With r2SCAN + T-matrix, we obtain for a P(O) center in rhombohedral ZnInGaO4 (R3m, no. 160) (ordered structural model, O site with 3 Ga and 1 Zn nearest neighbors, q = +1, P displaced from the site after relaxation) (remark: not checked against measurements; the defect's scattering is probably a little low; a weak resonance can come from the cell's size; the real, disordered material conducts heat much less well) a resonant phonon-scattering frequency of 2.1 THz.

With transition-state theory on r2SCAN+rVV10 (no better than guessing on published processes), we obtain for the initial uptake of tetrakis(tert-butoxo)hafnium with no inhibitor on bare Cu(111) versus hydroxylated monoclinic ZrO2(-111), with 4.5 bridging OH per nm² (precursor at 10 Pa) (remark: this method missed its lab check on sticking probabilities; first steps on ideal surfaces, not a film's selectivity; the limits are for a further step that takes 1 s or no time; this approach missed its lab check on selectivity) a lower limit of log10 of the uptake rate on Cu(111) over that on ZrO2 (350 °C) of -3.9 and a upper limit of log10 of the uptake rate on Cu(111) over that on ZrO2 (350 °C) of -0.2.

With harmonic transition-state theory on RPBE//rev-vdW-DF2, we obtain for the reaction Ru(C6H6)(chd)* → Ru(cyclo[CCHCHCHCHCH])(chd)* + H* on Ru(0001) precovered with 7.5 O per nm² (1.59 nm² cell, chd: 1,3-cyclohexadiene) (remark: the barrier may be too high, as the path starts above the reactants' lowest state; any barrier to entering the layer is left out; may be too fast, as any rise to the separated fragments isn't counted) a log10 of the reaction probability per collision from the gas (300 °C, if the layer doesn't block it) of -16.6.

Calculations on the gas-phase reaction Ge(OH)⁻ → Ge⁻ + OH with ωB97M-V//ωB97X-D3(BJ) (remark: not checked against measurements) yield a dissociation energy at 0 K of 3.58 eV.

Calculations on a C(i) center in rhombohedral Pb2ZrTiO6 (R3m, no. 160) with DD-RSH-CAM (remark: a lower state may be missing; this method missed its lab check) yield a transition level above valence band (+4/-2) of 3.00 eV and a transition level below conduction band (+4/-2) of 1.39 eV.

With a collision-limit estimate on ωB97M-V//PBE0-D3(BJ), we obtain for the gas-phase reaction GeH3(OEt) → GeH2(OEt) + H (remark: not checked against measurements) a log10 of an upper bound on the high-pressure rate constant in s⁻¹ (200 °C) of -20.9, a log10 of an upper bound on the high-pressure rate constant in s⁻¹ (300 °C) of -14.2 and a log10 of an upper bound on the high-pressure rate constant in s⁻¹ (400 °C) of -9.6.

Calculations on Li on Hf's site in monoclinic HfO2 (P21/c) (net spin 0 μB at charge -1 and 1 μB at charge -2, in a metastable form at charge -2) with HISS (remark: one charge is never the lowest (negative U); from an extrapolated curve; such values missed their lab check) yield a relaxation energy (charge -1, from the geometry of charge -2) of 3.76 eV and a relaxation energy (charge -2, from the geometry of charge -1) of 4.67 eV.

With r²SCAN, we obtain for near-interfacial V_O defect with one S atom added, a-HfO2 on a-In2O3 (2.0 Å deep in a-HfO2, measured from interface 1) (remark: one site in one model; includes a wider rearrangement of the stack; the same calculation in HSE06 missed its lab check) a transition level above valence band of amorphous In2O3 (+4/+2) of 1.09 eV.

Calculations on F atom adsorption on the (111) surface of cubic Cu (Fm-3m, no. 225) (surface: vicinal (557) (no reconstruction), step: type A (close-packed, square microfacet), terrace width: 12.4 Å, coverage: 1 F per 7.6 Å of step, site: terrace-center hcp, coordination: 3 terrace Cu) with RPBE on rescaled PBEsol geometries (remark: not checked against measurements) yield an energy relative to its best terrace site of 0.04 eV.

With transition-state theory on optB88-vdW//r2SCAN+rVV10 (no better than guessing on published processes), we obtain for the initial uptake of MoCl5 with no inhibitor on bare Mo(110) versus dried amorphous SiO2, with strained, exposed Si and 1.4 free OH per nm² (precursor gas at 10 Pa) (remark: r2SCAN+rVV10 missed its lab check on sticking probabilities; first steps on ideal surfaces, not a film's selectivity; one patch of a glass that a learned potential made; the slab has a lower form; this approach missed its lab check on selectivity; uptake on Mo(110) may be too high; uptake on dried SiO2 may be too high) a log10 of the uptake rate on Mo(110) over that on dried SiO2 (250 °C) of 0.0, a log10 of the uptake rate on Mo(110) over that on dried SiO2 (400 °C) of 0.0 and a log10 of the uptake rate on Mo(110) over that on dried SiO2 (550 °C) of 0.2.

Calculations on one oxygen atom introduced into the amorphous Al60Ti40 structure (in one cell, at the highest saddle of the easiest endless path, with nearby atoms Al 1.83, Al 1.86, Ti 1.96, Ti 2.47 Å away) with r²SCAN (remark: a learned potential made the glass) yield an imaginary vibrational frequency of O in the fixed host (lowest of three modes) of 100 cm⁻¹, a vibrational frequency of O in the fixed host (middle of three modes) of 423 cm⁻¹ and a vibrational frequency of O in the fixed host (highest of three modes) of 587 cm⁻¹.

With B2GP-PLYP-D3(BJ)//ωB97X-D3(BJ), we obtain for the dissociation of an isolated TaH2Cl molecule into TaHCl and H⁻ upon capture of a free electron (remark: not checked against measurements; a ground state's spin is unsure) a thermochemical threshold energy at 0 K of 2.68 eV.

Calculations on a free-standing (-111) film of 6 cation layers cut from monoclinic (P21/c) HfO2 (bare, doped with 1 Zr for Hf per 44 Å² cell, dopants in the outermost cation layer) with one-shot HSE06 on r2SCAN+rVV10 orbitals and geometries (remark: the same calculation in r2SCAN+rVV10 missed its lab check) yield a segregation energy from the film's middle (negative if favorable) of -0.117 eV per Zr.

With RPBE//r2SCAN+rVV10, we obtain for the reaction Cu(CH3CN)* + 2 Cl* → Cu vacancy + CuCl2(CH3CN)(g) at a top Cu atom (originally bonded to 4 Cl) on (001) CuCl2 surface (surface unit cell of 1.67 nm²) (remark: not checked against measurements; a lower magnetic state may exist; a state may be metastable; another spin state is close in energy; includes a change of distant moments; its electronic state is in doubt) a desorption energy of the etch product of 0.43 eV.

With rev-vdW-DF2//r2SCAN+rVV10, we obtain for the ligand transfer O* + SOCl2 → O-SOCl* + Cl*, which hands Cl to a top W atom (originally bonded to 5 O) on clean (001)-oriented slab of monoclinic WO3 (surface unit cell of 1.08 nm²) (remark: not checked against measurements) an adsorption energy before reaction (negative if bound) of -0.67 eV and a reaction energy (from the separated reactants to the product, at the best site found) of -0.68 eV.

Calculations on wurtzite AlN with Mg on 12.5% of the cation sites and Zr on 12.5% of the cation sites, with the dopants filling whole columns along c (stress-free, Al36Mg6Zr6N48 cell) with LDA yield a longitudinal sound speed along c at open circuit of 9.28 km/s.

Calculations on tetragonal Pt5CdP (P4/mmm, no. 123) with r²SCAN yield a lattice constant a of 3.935 Å and a lattice constant c of 7.100 Å.

With optB88-vdW//r2SCAN+rVV10, we obtain for the reaction Si-H* + Ru(tmm)(CO)3 → Si-Ru(CO)3(tmm·H)* (Ru(tmm)(CO)3 = tricarbonyl(trimethylenemethane)ruthenium) at a full inhibitor layer of butylphosphonic acid (bound by BuPO3H2 + H* → PC4H10O3* + H2; 5.1 per nm²), less one molecule per cell, on Si(100)-(2×1) with H-Si-Si-H surface dimers (one H per dimer atom) (1.18 nm² surface unit cell) (remark: not checked against measurements; a surface atom is drawn up, over an unknown barrier; from a constrained structure, not a true saddle; other bonds change too) a transition-state energy (relative to the separated reactants) of 4.91 eV, an activation barrier (from the adsorbed state) of 5.70 eV and a shift of the transition-state energy by the inhibitor (inhibited less uninhibited surface, each at its best site) of 3.83 eV.

With RPBE on rescaled rev-vdW-DF2 geometries, we obtain for one Ag atom filling a single Al vacancy 4.4 Å beneath the Al/Ir-terminated (110) facet of IrAl (remark: the same calculation in rev-vdW-DF2 missed its lab check on pure metals) a substitution energy (Ag taken from solid Ag, Al returned to solid Al) of 3.39 eV.

Calculations on In on Ba's site in rhombohedral BaTiO3 (R3m) with DD-RSH-CAM (remark: a charge may not be stable; this method missed its lab check on levels) yield an emission width at 300 K (hole capture at charge 0) of 0.66 eV.

Calculations on the gas-phase dissociative ionization e⁻ + ScCl3 → ScCl2 + Cl⁺ + 2 e⁻ with r2SCAN-D4//ωB97X-D3(BJ) (remark: not checked against measurements) yield a thermochemical threshold energy at 0 K of 18.31 eV.

With r2SCAN-D4//ωB97X-D3(BJ), we obtain for the gas-phase dissociation BF(OH)2 → BF(OH) + OH (remark: not checked against measurements) a bond dissociation energy at 0 K of 6.08 eV.

With a collision-limit estimate on ωB97M-V//PBE0-D3(BJ), we obtain for the gas-phase reaction TaCl5(PH3) → TaCl5 + PH3 (remark: not checked against measurements) a log10 of an upper bound on the high-pressure rate constant in s⁻¹ (200 °C) of 11.0, a log10 of an upper bound on the high-pressure rate constant in s⁻¹ (300 °C) of 12.1 and a log10 of an upper bound on the high-pressure rate constant in s⁻¹ (400 °C) of 12.8.

Calculations on a Hf atom (in C6H18HfN3; bonded to 3 N, and to 2 As of the surface) of the adsorbed product of the step Hf(NMe2)4 → Hf(NMe2)3* + NMe2* on clean GaAs(110) (adsorbed at an areal density of 0.74/nm²) with HSE06 ΔSCF on r2SCAN+rVV10 geometries (remark: not checked against measurements; the product may have lower forms; less sure, as electrons probably drifted into a level that the hole pulls down; less sure for a transition metal in a compound) yield a core-level Hf 4f7/2 binding-energy shift (relative to Hf bonded to 4 N in gaseous Hf(NMe2)4) of 0.67 eV.

Calculations on an O atom (bonded to 3 In at 2.07 to 2.13 Å) in amorphous In-Ga-Zn-O (In:Ga:Zn = 10:1:1) (undefected host, quenched structure no. 3) with r2SCAN with semicore states (remark: such values missed their lab check; a learned potential made the glass) yield a quadrupole coupling C_Q of ¹⁷O of 3.71 MHz.

With LDA, we obtain for wurtzite Al0.75Sc0.25N with Hf on 6.25% of the cation sites and compensating vacancies on 2.08% of the cation sites ((0001) film at -1% biaxial strain, one quasi-random Al32Sc12Hf3N48 cell, single domain) (remark: not checked against measurements) a piezoelectric constant e33 of 2.78 C/m², a piezoelectric constant e31 of -0.76 C/m², a piezoelectric constant e15 of -0.30 C/m² and a piezoelectric constant e31,f of a clamped film of -2.50 C/m².

With r2SCAN+rVV10, we obtain for HfO2 (polar orthorhombic, Pca2_1) co-doped with Y on 6.25% and Si on 3.12% of cation sites, with charge-compensating vacancies on 1.56% of the O sublattice (zero stress, one Hf29Y2SiO63 SQS supercell, coherent switching, oxygen moving across the cation planes, Pbcm pathway) a mean travel of the anions relative to the cations of 0.742 Å and an effective charge of an anion over its travel of -2.03 e.

Calculations on gaseous c-C4F6 (name: hexafluorocyclobutene) with ωB97X-D3(BJ) yield a least positive Hirshfeld charge on one F atom of -0.07 e, a most positive Hirshfeld charge on one F atom of -0.03 e, a least positive Hirshfeld charge on one C atom of 0.05 e and a most positive Hirshfeld charge on one C atom of 0.12 e.

Calculations on HN(CH3)2 adsorbed on the N termination of epsilon-TaN(10-11) with rev-vdW-DF2 yield a shortest bond from adsorbate N to surface Ta of 2.29 Å and a C-N bond length within the adsorbate of 1.49 Å.

With HSE06 ΔSCF on r2SCAN+rVV10 geometries, we obtain for an N atom (in C7H12HfN; bonded to 2 C and Hf; accepting an H bond from O) of the adsorbed product of the step O-Hf(C5H5)(NMe2)2* + H2 → O-HfH(C5H5)(NMe2)* + HNMe2 (earlier: HfCp(NMe2)3 binds at O-H and loses NMe2 as HNMe2) on (101) surface of α-cristobalite SiO2 with a single-silanol density of 4.9 nm⁻² (adsorbed at an areal density of 0.61/nm²) (remark: not checked against measurements; the product may have lower forms) a core-level N 1s binding-energy shift (relative to N bonded to 2 C and Hf in gaseous HfCp(NMe2)3) of 0.79 eV.

With DD-PBE0 on HSE06 geometries, we obtain for a V(O) center in hexagonal La2O3 (P-3m1, no. 164) (charge +1, spin 1/2, on the O site with 6 La at a mean 2.73 Å, about D3d symmetry, nucleus: La with 6 O at 2.30 to 2.72 Å, with the most spin, mean of 6 alike) a net spin on the atom (in its Voronoi cell) of 0.121 electrons.

Calculations on the reaction MoCl5 → MoCl4* + Cl* at a full inhibitor layer of pyridine (bound by pyridine → C5H4N* + ½ H2; 4.6 per nm²) on clean molybdenum (110) surface (1.54 nm² surface unit cell) with rev-vdW-DF2//r2SCAN+rVV10 (remark: not checked against measurements; other bonds change too) yield a reaction energy (from the separated reactants to the adsorbed products) of -1.68 eV.